Task: estimate the hybrid DFT (HSE06) result for HfO8SnZr2 (space group I-42m) (at the lattice parameters of Zr2SnGeO8).
Answer: computed smallest direct gap 5.506 eV

Task: estimate the HSE06@PBE result for BiMg2Rb2Sb (space group P4mm) (uniaxial [001] strain of -1%).
Answer: computed smallest direct gap 1.304 eV

Task: estimate the PBE0@PBE result for natrite (sodium carbonate) (+1.5% (001) biaxial strain).
Answer: computed smallest direct gap 6.449 eV

Q: What does hybrid DFT (HSE06) give for AlAsInP (space group Pmm2)?
A: The computed smallest direct gap is 1.918 eV.

Task: estimate the DFT-PBEsol result for Cd3TeO6 (space group P21/c).
Answer: computed smallest direct gap 0.598 eV

Task: estimate the DFT-PBE result for O6Sr2TiZr (space group P4/mmm).
Answer: computed smallest direct gap 2.448 eV

Q: What does DFT (r2SCAN) give for Th2PO2I (space group P4mm)?
A: The computed smallest direct gap is 0.943 eV.

Q: What does GW (G₀W₀@PBEsol) give for MgTe4Y2 (space group P-6m2)?
A: The computed smallest direct gap is 2.064 eV.

Q: What does HSE06@PBE give for indium phosphide?
A: The computed smallest direct gap is 1.248 eV.
In the lab, InP (F-43m) shows a band gap of 1.3 eV (sphalerite).

Task: estimate the WC result for Cd2CsF6Rb (space group Fm-3m) (uniaxial [111] strain of +2%).
Answer: computed smallest direct gap 3.046 eV

Task: estimate the GW (G₀W₀@PBE) result for MgCl2 (space group P-4m2).
Answer: computed smallest direct gap 7.891 eV
In the lab, MgCl2 (R-3m) shows a band gap of 9.2 eV.

Q: What does DFT (r2SCAN) give for AgCsMgSe2 (space group P-4m2)?
A: The computed smallest direct gap is 0.901 eV.

Task: estimate the DFT-PBEsol result for CaTe3Zn2 (space group P3m1) (under an applied pressure of 2 GPa).
Answer: computed smallest direct gap 1.168 eV

Q: What does DFT-PBE give for Al2AsSb (space group P-4m2)?
A: The computed smallest direct gap is 0.706 eV.

Task: estimate the DFT-PBE result for AlAs3Ga2 (space group Imm2) (+1.6% axial strain along [010] at fixed cross-section).
Answer: computed smallest direct gap 0.531 eV

Q: What does DFT (r2SCAN) give for Li7O6Ta (space group R3) (uniaxial [0001] strain of -0.5%)?
A: The computed smallest direct gap is 5.313 eV.